Calculated properties

[r2SCAN ΔSCF on r2SCAN+rVV10 geometries] am-SiO₂ with a surface OH concentration of 4.1 per nm², C atom (bonded to 3 H and N; one of 4 alike) of intact adsorbed Hf(NEtMe)4, coverage 0.69 per nm² (remark: not checked against measurements; one small patch, and a learned potential made the glass; the surface is metastable, as it has a lower form; at best metastable, as a reacted form is lower): C 1s CLS (reference: C bound to 3 H and 1 N in gas-phase TEMAHf) = 0.09 eV, initial-state contribution to the C 1s core-level shift relative to C bonded to 3 H and N in gas-phase Hf(NEtMe)4 = 0.57 eV, final-state contribution to the C 1s core-level shift relative to C bonded to 3 H and N in gas-phase Hf(NEtMe)4 = -0.48 eV